Simulation summary

formula	symmetry	system	theory	remark	ΔM_tot per vacancy [μB]
Bi2SiO5 (bismuth metasilicate)	Cmc21, orthorhombic	point defect V(Bi)[0]	r²SCAN	-	1
Mn7O14Si3	P21, monoclinic	point defect V(Si)[0]	r²SCAN	-	2
intermetallic HoPtIn	P-62m, hexagonal	point defect V(Ho)[0]	r²SCAN	4f moments left out	0.00
rutile titania	-	point defect V(O)[0]	r²SCAN+U	-	2
GaGeTe	R-3m	neutral Te vacancy	r²SCAN	-	0.00
Sb4Te2S	R-3m	neutral S vacancy	r²SCAN	-	0.00
L10 MnPd	P4/mmm, tetragonal	point defect V(Mn)[0]	r²SCAN	-	4.94
AgAsIn2Se2	I-4m2, tetragonal	point defect V(In)[0]	r²SCAN+rVV10	-	0.00